Calculated properties

formula; space group; case; method; remark; result
low-cristobalite SiO2(101) (single-silanol coverage: 4.9 nm⁻²); -; "band of the bend of OH bonded to Si (mixed with the Si-O stretch of OH bonded to Si; motion of the slab's own bonds; 6 modes per cell) at the reacting site after the step O-SiMe3* + WF6 → O-WF5* + SiMe3F (earlier: SiMe3(NMe2) binds at O-H and loses NMe2 as HNMe2), computational cell 1.6 nm² in area"; rev-vdW-DF2; "not checked against measurements; the product may have lower forms"; surface-normal component of the infrared intensity per cell 330 km/mol
a-In-Ga-O (cation ratio In:Ga = 2:1); -; In atom (bonded to 6 O at 2.10 to 2.38 Å), pristine structure from quench run 4; HSE06 on r2SCAN geometries; "such values missed their lab check, which had only other elements; a learned potential made the glass"; nuclear quadrupole interaction constant C_Q(¹¹⁵In) -177 MHz
the reaction Ti(CH3)Cl3* + H* → Ti(CH3)Cl2* + HCl* on N/Ti-terminated TiN(100); -; -; RPBE//rev-vdW-DF2; "freeing the products takes more than this barrier; the path's real top is probably higher; only an estimate, as no saddle converged; a reactant or product has no intact minimum"; energy barrier measured from the isolated adsorbed reactants 1.91 eV
RuAl; Pm-3m; adsorbed atomic N on the (110) surface, unreconstructed, with the step along [1-11], on the vicinal (5 4 -1) surface with terraces 10.9 Å wide, one N per 10.3 Å of step, with N at the step, bonded to 1 Ru of the terrace, 1 Ru of the step's edge, 1 Ru of the step's foot and 1 Al of the step's foot; DFT (PBEsol); -; "height h above the ideal (unrelaxed) step edge -0.89 Å; lateral offset from the unrelaxed step edge toward the lower terrace 1.94 Å; shortest nitrogen-ruthenium distance 1.95 Å"
4H-SiC; -; defect pair of a silicon-on-carbon antisite and magnesium on the silicon site (Si_C–Mg_Si), 4H polytype, charge +3, spin 1/2, on the quasi-cubic site of C and the quasi-cubic site of Si, about Cs symmetry, nucleus: Si with 4 C at 1.82 to 1.97 Å, 1 Mg at 2.39 Å and 3 Si at 2.45 to 2.49 Å, part of the defect, 4.29 Å from the atom with the most spin; hybrid DFT (HSE06); the isotropic part lacks core polarization; "²⁹Si isotropic hyperfine coupling constant 3.35 MHz; ²⁹Si anisotropic hyperfine parameter b (with A∥ = a + 2b) 0.23 MHz"
CH3OH(ads) → CH3O(ads) + H(ads) on acetylacetonate-covered Mo(321) (1.8 ligands/nm²); -; 1.67 nm² cell, acac: acetylacetonate; optB88-vdW//rev-vdW-DF2; "the same calculation in rev-vdW-DF2 missed its lab check on clean surfaces' barriers; the layer has a lower arrangement that the search missed"; "intrinsic activation energy of the surface step, from the adsorbed reactant 0.53 eV; reverse activation barrier from the separately adsorbed products 2.27 eV"
aqueous cleavage of the Ti-N bond of Ti(OOH)(OH)2-NHTi(OH)3 (a cluster model of titanium nitride in peroxide) by HF2⁻; -; 3 extra explicit H2O, [etchant] = 1 M, incoming ligand coordinates to the metal first; LC-ωPBE-D3(BJ)/SMD//B3LYP-D4; "this method missed its lab check; no saddle was found, so a constrained structure stands in for it; a structure keeps a stray imaginary mode; includes the metal's uptake of water; the metal may hold too few waters; forms with a further bridge, which can be much lower, were left out"; Gibbs free energy change ΔG on going from the separated reactants to the second TS (Ti–N scission) at 25 °C -14.4 kJ mol⁻¹
monoclinic HfO2; -; nickel on the hafnium site (Ni_Hf), RTA at 300 K, q = -2, S = 2/2, n_def = 1×10²⁰ cm⁻³, without phonon–carrier scattering; PBEsol (partly with r2SCAN force constants) + T-matrix and Boltzmann transport; "the same calculation in r2SCAN missed its lab check on dopants that give free carriers; the defect's scattering is probably a little low; leaves out scattering by the defect's spin or reorientation; the host's anharmonic force constants fit less well than usual"; "frequency below which phonons contribute 50% of κ_L 2.1 THz; phonon mean free path (MFP) at which cumulative κ reaches 50% of the total 36 nm"
Zn and Si co-doped wurtzite GaN (16.7% and 16.7% of cation sites, respectively); -; (0001) epitaxial film, biaxial strain of 0%, alloy modelled by one Ga32Zn8Si8N48 SQS, spatially uniform P reversal passing through hexagonal BN-like layers; r2SCAN+rVV10; not checked against measurements; "ferroelectric switching barrier 565.2 meV per formula unit; energy of the polarization-reversed state with respect to the starting state, for a fixed dopant arrangement 1.9 meV per formula unit; c-axis spontaneous polarization, half the polarization change on switching 137.2 μC/cm2"
Si; -; defect pair of nickel at an interstitial site and substitutional tin (Ni_i–Sn_Si), charge +1, spin 1/2, about Cs symmetry, nucleus: Si with 4 Si at 2.36 Å, 5.9 Å from the atom with the most spin, mean of 2 alike; DD-PBE0 on HSE06 geometries; "sensitive to the k-mesh; the isotropic part lacks core polarization"; "²⁹Si isotropic hyperfine coupling constant -3.76 MHz; ²⁹Si anisotropic hyperfine parameter b (with A∥ = a + 2b) -2.50 MHz"
the aqueous conversion of [V(C3H2O4)(H2O)4]⁺ (octahedral, triplet, ligand bound by 2 carboxyl O) to [V(C3H3O4)(OH)(H2O)4]⁺ (octahedral, triplet, ligand bound by 1 carboxyl O, protonated at carboxyl O); -; "balanced by liquid water; ligand, in any protonation state: malonate"; PBE0-D3(BJ)/SMD//B3LYP-D4 with no outer waters; not checked against measurements; standard Gibbs energy difference (products − reactants) at 25 °C 15.9 kJ mol⁻¹
the reaction Ti(N(CH3)2)4* → Ti(N(CH3)2)3* + N(CH3)2* on Si/Ti-terminated C54-TiSi2(131) (axes a < b < c); -; -; harmonic transition-state theory on rev-vdW-DF2; "this method missed its lab check on barriers; no saddle, as the path falls straight to the products"; "lg(k_fwd/s⁻¹) at 200 °C 12.7; lg(k_fwd/s⁻¹) at 300 °C 12.9; lg(k_fwd/s⁻¹) at 400 °C 13.1; log10 of the reverse reaction rate per site in s⁻¹ at unit coverages and 300 °C -4.5; log10 of the reactive sticking coefficient at 300 °C 0.0"